Calculated properties

HfMoSi$_2$Zr (Cmmm); PET-MAD-S 1.6 (machine-learned potential); Voigt–Reuss–Hill shear modulus 118.3 GPa; polycrystalline Young's modulus (Hill) 284.7 GPa; ω$_{max}$(Γ) of the simulation cell 444.0 cm⁻¹; enthalpy of mixing ΔH$_{mix}$ from the P4/mbm end members Hf$_2$MoSi$_2$ and Zr$_2$MoSi$_2$ -1.647 meV per atom; polycrystalline Poisson's ratio ν (Hill average) 0.203; polycrystalline longitudinal sound velocity 6.168 km/s
Br$_2$Cl$_2$Fr$_3$K (Cmmm); LAK (remark: doubtful); hole effective mass (harmonic mean over directions) 1.260 m_0
GeNi$_2$Sr (P6$_3$/mmc), neutral Sr self-interstitial, supercell size: 32 atoms; vdW-DF-cx; density of states within about 0.4 eV of the Fermi energy 0.659 states/eV per atom
Mg$_{14}$SnY (P$\bar{6}$m2), neutral antisite Sn on the Mg sublattice (next to 12 Mg), supercell size: 32 atoms; LDA; density of states within about 0.4 eV of the Fermi energy 0.521 states/eV per atom